Calculated properties

amorphous In-Ga oxide (In:Ga = 1:2), Ga atom (neighbours O at 1.92, 1.94, 2.00 and 2.01 Å; H at 1.56 Å; nearest metal Ga at 2.89 Å; 1.56 Å from the defect) at interstitial H (charge -1; as H on metal; nearest metals Ga at 1.6 Å, In at 2.5 Å, Ga at 2.7 Å, Ga at 2.8 Å and In at 3.5 Å) by LAK on r2SCAN geometries (remark: such values missed their lab check; a learned potential made the glass; usually not the lowest form at this charge; includes a lasting rearrangement of the glass) → ⁷¹Ga quadrupole coupling constant (C_Q) -13.2 MHz, asymmetry parameter η of the electric field gradient tensor 0.60
non-crystalline Ga$_2$O$_3$, Ga atom (with a share of the trapped electrons; neighbours O at 1.89, 1.95 and 2.00 Å; nearest metal Ga at 2.48 Å; 1.83 Å from the defect) at an O vacancy holding one H (charge -1; as H on metal; the missing O was bonded to 3 Ga; nearest metals Ga at 1.5 Å, Ga at 1.8 Å, Ga at 2.2 Å, Ga at 3.3 Å and Ga at 3.4 Å) by r²SCAN (remark: such values missed their lab check; a learned potential made the glass; metals trap two of the electrons; the sign means little, as η is near 1) → ⁷¹Ga quadrupole coupling constant (C_Q) 16.8 MHz, asymmetry parameter η of the electric field gradient tensor 0.98
a-GaZnO (Ga:Zn = 1:1), Ga atom (bonded to 4 O at 1.84 to 1.92 Å), quenched, defect-free, sample ID 4 by r2SCAN with semicore states (remark: such values missed their lab check; a learned potential made the glass) → ⁷¹Ga quadrupole coupling constant (C_Q) 16.7 MHz
a-GaZnO (Ga:Zn = 2:1), Ga atom (bonded to 4 O at 1.82 to 1.86 Å) (the 3rd highest in coupling of 4 such), quenched, defect-free, sample ID 8 by LAK on r2SCAN geometries (remark: such values missed their lab check; a learned potential made the glass; the sign means little, as η is near 1) → ⁷¹Ga quadrupole coupling constant (C_Q) -11.0 MHz
amorphous 1:4:1 indium-gallium-zinc oxide, Ga atom (with a share of the trapped electrons; neighbours O at 1.88, 1.92 and 1.94 Å; nearest metal Ga at 2.56 Å; 1.84 Å from the defect) at an O vacancy holding one H (charge -1; as H on metal; the missing O was bonded to 3 Ga and 1 Zn; nearest metals Ga at 1.5 Å, Ga at 1.8 Å, Zn at 2.2 Å, Ga at 2.4 Å and Zn at 3.4 Å) by HSE06 on r2SCAN geometries (remark: such values missed their lab check; a learned potential made the glass; it may ionize in a larger cell; metals trap two of the electrons, and in HSE06 such forms are almost never as stable as charge +1) → ⁷¹Ga quadrupole coupling constant (C_Q) 27.0 MHz, asymmetry parameter η of the electric field gradient tensor 0.57
a-InGaO (In:Ga = 1:1), Ga atom (bonded to 4 O; 3.72 Å from the defect) at an O vacancy holding two H (charge 0; as two H on metals; the missing O was bonded to 2 In and 1 Ga; nearest metals Ga at 1.7 Å, In at 2.2 Å, In at 2.2 Å, In at 3.6 Å and Ga at 3.7 Å) by r²SCAN (remark: such values missed their lab check; a learned potential made the glass; the sign means little, as η is near 1) → ⁷¹Ga quadrupole coupling constant (C_Q) 19.2 MHz, asymmetry parameter η of the electric field gradient tensor 0.99
amorphous Ga-Zn oxide (Ga:Zn = 5:1), Ga atom (bonded to 4 O; 2.72 Å from the defect) at interstitial H (charge -1; as H on metal; nearest metals Ga at 1.5 Å, Ga at 2.7 Å, Ga at 2.8 Å, Ga at 3.2 Å and Zn at 3.4 Å) by r²SCAN (remark: such values missed their lab check; a learned potential made the glass; usually not the lowest form at this charge) → ⁷¹Ga quadrupole coupling constant (C_Q) -23.5 MHz, asymmetry parameter η of the electric field gradient tensor 0.71
a-GaZnO (Ga:Zn = 1:2), Ga atom (bonded to 5 O; 3.96 Å from the defect) at an O vacancy (charge +2; the missing O was bonded to 4 Zn; nearest metals Zn at 2.2 Å, Zn at 2.6 Å, Zn at 2.8 Å, Ga at 3.1 Å and Zn at 3.3 Å) by LAK on r2SCAN geometries (remark: such values missed their lab check; a learned potential made the glass; includes a lasting rearrangement of the glass) → ⁷¹Ga quadrupole coupling constant (C_Q) -12.1 MHz
a-GaZnO (Ga:Zn = 1:5), Ga atom (bonded to 4 O at 1.80 to 1.90 Å), quenched, defect-free, sample ID 6 by LAK on r2SCAN geometries (remark: such values missed their lab check; a learned potential made the glass) → ⁷¹Ga quadrupole coupling constant (C_Q) 18.4 MHz
a-InGaO (In:Ga = 1:5), Ga atom (bonded to 4 O; 3.92 Å from the defect) at interstitial H (charge -1; as H on metal; nearest metals Ga at 1.7 Å, Ga at 1.8 Å, Ga at 2.7 Å, Ga at 3.2 Å and Ga at 3.2 Å) by r²SCAN (remark: such values missed their lab check; a learned potential made the glass; usually not the lowest form at this charge) → ⁷¹Ga quadrupole coupling constant (C_Q) -19.1 MHz, asymmetry parameter η of the electric field gradient tensor 0.46
a-InGaO (In:Ga = 3:1), Ga atom (bonded to 4 O; to 5 O without the defect; 2.39 Å from the defect) at an O vacancy holding two H (charge +2; as one H on metal and a hydroxyl; the missing O was bonded to 2 In and 2 Ga; nearest metals Ga at 1.8 Å, In at 2.4 Å, Ga at 2.4 Å, In at 2.4 Å and Ga at 3.4 Å) by r²SCAN (remark: such values missed their lab check; a learned potential made the glass) → ⁷¹Ga quadrupole coupling constant (C_Q) -18.5 MHz, asymmetry parameter η of the electric field gradient tensor 0.39
amorphous 1:1:4 indium-gallium-zinc oxide, Ga atom (bonded to 4 O; 3.11 Å from the defect) at an O vacancy with one H 3.0 Å away (charge -1; as H on metal; the missing O was bonded to 1 In and 2 Zn; the metals nearest to the vacant site are In at 1.5 Å, Zn at 1.7 Å, Zn at 2.6 Å, Ga at 3.1 Å and Zn at 3.1 Å) by r²SCAN (remark: such values missed their lab check; a learned potential made the glass; metals trap two of the electrons, and in HSE06 such forms are almost never as stable as charge +1) → ⁷¹Ga quadrupole coupling constant (C_Q) 22.3 MHz, asymmetry parameter η of the electric field gradient tensor 0.19
amorphous 1:3:6 indium-gallium-zinc oxide, Ga atom (bonded to 4 O at 1.82 to 1.91 Å), quenched, defect-free, sample ID 6 by r2SCAN with semicore states (remark: such values missed their lab check; a learned potential made the glass) → ⁷¹Ga quadrupole coupling constant (C_Q) 19.7 MHz